monoclinic LaAuN₂ (P2/m, No. 10)
functional: DFT-r2SCAN
formation energy: -0.44 eV/atom

trigonal TiFe₃Si₂ (P-3m1, No. 164)
functional: DFT-r2SCAN
formation energy: -0.45 eV/atom

Sr3Cr2Ge3O12 (Ia-3d)
functional: r2SCAN+rVV10
formation energy: -2.56 eV/atom

monoclinic CuSi₂P₃ (Cc, No. 9)
functional: DFT-r2SCAN
formation energy: -0.27 eV/atom

Cu3VO4 (P-1)
functional: r2SCAN+U
formation energy: -1.32 eV/atom

orthorhombic HfIrSi (Pnma, No. 62)
functional: DFT-r2SCAN
formation energy: -1.16 eV/atom

hexagonal Sr₁₀Nb₆O₂₅ (P-6, No. 174)
functional: r2SCAN+rVV10
formation energy: -3.14 eV/atom

monoclinic CsSc₁₆Te₂₀ (C2/m, No. 12)
functional: r2SCAN+rVV10
formation energy: -1.44 eV/atom